{"formula": "tin germanide (SnGe2)", "sg": "Imma", "case": "(110)-oriented surface, film thickness: 8.0 Å, termination: H", "xc": "DFT-r2SCAN", "EA [eV]": 3.32}
{"formula": "RhPt3Sb8", "sg": "R-3", "case": "neutral Pt vacancy, 24-atom cell", "xc": "DFT-PBEsol", "density of states N(E) averaged over approximately EF ± 0.4 eV [states/eV per atom]": 0.430}
{"formula": "zinc bismuth fluoride (ZnBi2F12)", "sg": "P-1", "case": "nanosheet, 1-layer", "xc": "GW (G₀W₀@r²SCAN)", "computed band gap [eV]": 6.77}
{"formula": "InGa2AlO6", "sg": "C2/c", "xc": "sX-LDA", "computed Eg^dir [eV]": 3.738}